Calculated properties

HSE12s predicts that a neutral Mn vacancy in MnPd3 [P63/mmc] (24-atom cell) has a density of states within about 0.4 eV of the Fermi level of 0.431 states/eV per atom, a spin polarisation near the Fermi level of -58.46 %, a net spin moment of the cell of 27.45 μB and a largest spin moment on one atom of 4.582 μB.
HSE06 predicts that Y_Mo in molybdenum diphosphide [Cmc21] (1 out of 12) has a density of states within about 0.4 eV of the Fermi level of 0.157 states/eV per atom.
r²SCAN predicts that neutral V_Ti (next to 6 Co and 2 Ti) in Ti4Co3 [R-3] (cell size N_atoms = 28) (remark: doubtful) has a density of states within about 0.4 eV of the Fermi level of 0.706 states/eV per atom, a spin polarisation near the Fermi level of 47.25 %, a net spin moment of the cell of 10.59 μB and a largest spin moment on one atom of 1.433 μB.
PBEsol gives Ge substituting for Ga (site 1 of 2) in Mn5ZnGa4 [P4/mmm] (12.5% Ge) a density of states within about 0.4 eV of the Fermi level of 0.583 states/eV per atom, a spin polarisation near the Fermi level of -30.20 %, a net spin moment of the cell of 24.34 μB and a largest spin moment on one atom of 2.593 μB.
r²SCAN+rVV10 gives Cu3Au-type TaIr3 a density of states within about 0.4 eV of the Fermi level of 0.355 states/eV per atom.
MS1 predicts that BaSrCaTcO6 [I-4] has a density of states within about 0.4 eV of the Fermi level of 0.560 states/eV per atom.
PBEsol predicts that neutral S_Al in Zr3AlS [Cmcm] (cell size N_atoms = 30) has a density of states within about 0.4 eV of the Fermi level of 0.646 states/eV per atom.
HISS predicts that ScHf2Zr3N6 [C2/m] has a density of states within about 0.4 eV of the Fermi level of 0.225 states/eV per atom.